Simulation summary

* bare (-111) surface of the monoclinic polymorph of HfO2, ordered monolayer of the phosphonic acid C10H6F17O3P (R-PO(OH)2 → RPO3H* + H*, R = 1H,1H,2H,2H-perfluorodecyl, H* on a surface anion), surface density 3.44 molecules per nm², 3 in each cell: rev-vdW-DF2 (remark: not checked against measurements) reaction energy per molecule (from the uncoated surface and the gas, negative if favourable) -3.68 eV, reaction energy per area (from the uncoated surface and the gas, negative if favourable) -12.6 eV/nm²
* dimerized Si(100) (2×1) with one Si-H bond on every dimer atom vs. a-SiO2 with [OH] = 4.1 nm⁻², initial uptake of bis(cyclopentadienyl)ruthenium with no inhibitor, precursor partial pressure 10 Pa: transition-state theory on rev-vdW-DF2//r2SCAN+rVV10 (no better than guessing on published processes) (remark: this method missed its lab check on sticking probabilities; first steps on ideal surfaces, not a film's selectivity; one patch of a glass that a learned potential made; the slab has a lower form; this approach missed its lab check on selectivity) log10 of the uptake rate on H-terminated Si over that on SiO2 (150 °C) -1.2, log10 of the uptake rate on H-terminated Si over that on SiO2 (250 °C) -1.2, log10 of the uptake rate on H-terminated Si over that on SiO2 (350 °C) -1.5
* polar o-phase (Pca21) Hf0.5Zr0.5O2 (001) film with 6 layers of metal ions and vacuum on both sides, c is the polar axis, cation planes alternate between Hf and Zr, top and bottom surfaces each gain 2 NH3 per cell (26 Å²), face names follow the as-cut polarization: HSE06 on r2SCAN+rVV10 geometries (remark: not checked against measurements; the film left that phase as it relaxed, and what it became depends on the search; rough, as the bare film leaves this phase) energy change from the bare film (per NH3 taken up, negative if favorable) -0.637 eV
* Al(CH3)2 adsorbed on Mo(111): rev-vdW-DF2 shortest bond from adsorbate Al to surface Mo 2.64 Å, shortest bond from adsorbate C to surface Mo 2.31 Å, Al-C bond length within the adsorbate 2.17 Å, longest C-H bond length within the adsorbate 1.12 Å
* amorphous oxide of In and Zn in the atomic ratio 1:3, O atom (bonded to 3 In and 1 Zn; 2.47 Å from the defect) at interstitial H (charge -1; as a hydroxyl; nearest metals Zn at 2.4 Å, In at 2.5 Å, Zn at 2.6 Å, In at 2.6 Å and Zn at 2.8 Å): LAK on r2SCAN geometries (remark: such values missed their lab check; a learned potential made the glass; metals trap two of the electrons, and in HSE06 such forms are almost never as stable as charge +1; includes a lasting rearrangement of the glass) quadrupole coupling C_Q of ¹⁷O 1.10 MHz
* clean Ru(0001), F atom (bonded to Si; one of 2 alike) of intact adsorbed SiF2, θ = 0.99 nm⁻²: r2SCAN on r2SCAN+rVV10 geometries Bader charge of F (ground state) -0.85 e, Bader charge of F (with the core hole, counting its charge) -0.07 e, adsorbate's gain of Bader electrons with the core hole (which overstates the charge transfer) 0.81, range of the initial-state F 1s shifts over the like atoms (highest less lowest) 0.23 eV
* bare W(110) versus amorphous SiO2 with 4.1 OH per nm², initial uptake of tricarbonyl(trimethylenemethane)ruthenium after the inhibitor acetic acid (100 Pa; a layer with a one-molecule gap in each cell wherever it stays), precursor at 10 Pa: transition-state theory on r2SCAN+rVV10 (no better than guessing on published processes) (remark: this method missed its lab check on sticking probabilities; first steps on ideal surfaces, not a film's selectivity; one patch of a glass that a learned potential made; the limits are for a further step that takes 1 s or no time; the reference surface relaxed to a lower form; the slab has a lower form; this approach missed its lab check on selectivity; uptake on W(110) is rough) lower limit of log10 of the uptake rate on W(110) over that on SiO2 (250 °C) -12.0, upper limit of log10 of the uptake rate on W(110) over that on SiO2 (250 °C) -9.8
* β-Ga2O3, C in an interstitial position, charge 0, on the O site with 3 Ga at 1.84 to 1.94 Å, atom: O with 1 C at 1.26 Å and 1 Ga at 1.92 Å, 1.3 Å from the defect: DFT-r2SCAN Bader charge of O (ground state) -1.25 e, change in the Bader charge of O (from the perfect crystal) 0.05 e
* CuAu-ordered GaAlAs2 (P-4m2), interstitial Au, an ordered alloy, in the growth that favours it most, with chemical potentials relative to the elements of 0 eV for Au: r2SCAN with HSE06 band edges (remark: a lower state may be missing; the defect may not keep this charge in a larger cell; an unsure finite-size correction; not checked against measurements) formation energy with Fermi level at valence band top (charge +3) 2.37 eV
* the gas-phase dissociative electron attachment e⁻ + SnCl4(OMe2) → SnCl3(OMe2) + Cl⁻: ωB97M-V//ωB97X-D3(BJ) (remark: not checked against measurements) thermochemical threshold energy at 0 K -0.11 eV
* the gas-phase dissociative electron attachment e⁻ + BCl2(NMe2) → BCl2 + NMe2⁻: CCSD(T)//ωB97X-D3(BJ) (remark: not checked against measurements) thermochemical threshold energy at 0 K 4.89 eV
* Rh (Fm-3m), interstitial B at the intrinsic stacking fault on (111): RPBE on r2SCAN geometries (remark: not checked against measurements) segregation energy (on the lowest site in the fault, negative if bound) 0.226 eV, segregation energy (on the lowest site near the fault, negative if bound) 0.017 eV
* single Mo atom on free-standing monolayer 1H-WSe2 with a V_WSe3 vacancy complex (one W and three neighbouring Se, cut from the upper face), at the top of the penetration barrier: r2SCAN+rVV10 deformation energy of the sheet 1.55 eV
* (100)-oriented Si0.5Ge0.5 with a 2×1 surface whose dimer atoms each carry one H, etch step (*Ge)(*Si)SiF2 + HF(g) → (*Ge)SiF3 + *SiH (HF breaking the Si-Si back bond; once the site has reacted with 1 HF), at the Si that starts bonded to F at 1.60, F at 1.61, Si at 2.35 and Ge at 2.39 Å, whose 2.35 Å bond breaks, 1.22 nm² cell: HSE06-D3(BJ)//r2SCAN+rVV10 with a CCSD(T) cluster correction (remark: not checked against measurements; one random arrangement of the alloy) adsorption energy before reaction (negative if bound) -0.23 eV, reaction energy (from the separated reactants to the product) -1.28 eV
* gas-phase reaction AlH2(MeCp) → AlH3 + cyclo[C(CH2)CHCHCHCH]: r2SCAN+rVV10//PBE0-D3(BJ) (remark: the same calculation in ωB97M-V missed its lab check on main-group barriers; the saddle lies below the separated products; a bond opens before this saddle, over an unknown barrier) activation enthalpy at 298 K (one step) 178.4 kJ/mol
* an adatom of Sn on free-standing monolayer 2H-MoSe2: DFT-HSE06 (remark: such values missed their lab check) transition level above valence band (+1/0) 0.93 eV, transition level below conduction band (+1/0) 1.05 eV, transition level relative to the vacuum level (+1/0) -4.79 eV
* gaseous Si(nPr)Cl2, name: dichloro(propyl)silicon: r2SCAN-D4//ωB97X-D3(BJ) (remark: not checked against measurements) vertical ionization energy 8.18 eV, adiabatic ionization energy 7.09 eV, vertical electron affinity 1.09 eV, anion vertical detachment energy 2.68 eV
* the gas-phase dissociation MnI(CO)2 → MnI(CO) + CO: ωB97M-V//ωB97X-D3(BJ) (remark: not checked against measurements) bond dissociation energy at 0 K 0.65 eV
* fcc Cu(110) with one adsorbed Cu atom per cell, simulation cell covering 108 Å² of surface: LAK + Boltzmann transport (remark: the same calculation in r2SCAN missed its lab check) diffuseness 1 - p of electron scattering (share of drift momentum lost, 0 if specular) 0.188, added resistivity times thickness per surface of a thick film (averaged over current directions) 2.48 μΩ cm nm, added resistivity times thickness per surface of a thick film (current along [1-10]) 1.52 μΩ cm nm, added resistivity times thickness per surface of a thick film (current along [001]) 3.45 μΩ cm nm, diffuse-scattering cross-section per defect 8.5 Å², rise in resistivity times thickness over the clean surface's, scaled to one defect per nm² 1.12 μΩ cm nm
* HF/hexagonal La2O3(0001) (clean), coverage 0.83 per nm², reacted: split into F (on La) and H (on O), 1 F-H bond opened: rev-vdW-DF2//r2SCAN+rVV10 (remark: not checked against measurements) reactive adsorption energy from the gas (negative if exothermic) -1.40 eV
* the gas-phase dissociative electron attachment e⁻ + HfF → Hf + F⁻: r2SCAN-D4//ωB97X-D3(BJ) (remark: not checked against measurements; an atom's spin-orbit lowering may be too small) thermochemical threshold energy at 0 K 3.61 eV
* aqueous cleavage of the Ge-O bond of GeH(GeH3)2-OH (a cluster model of germanium) by HF with H3O⁺, with 3 extra water molecules treated explicitly, 1 mol L⁻¹ preassembled etchant, via an associative pathway: ωB97M-V/SMD//B3LYP-D4 (remark: this method missed its lab check; no saddle was found, so a constrained structure stands in for it) Gibbs energy of the second transition state relative to the separated reactants (Ge-O breaks, 25 °C) 10.1 kJ/mol
* the gas-phase dissociative ionization e⁻ + Te(vinyl) → Te + C2H3⁺ + 2 e⁻: PBE0-D3(BJ)//ωB97X-D3(BJ) (remark: not checked against measurements) thermochemical threshold energy at 0 K 11.40 eV
* gas-phase dissociation TeHMe → TeMe + H: B2GP-PLYP-D3(BJ)//ωB97X-D3(BJ) (remark: not checked against measurements) bond dissociation energy at 0 K 2.59 eV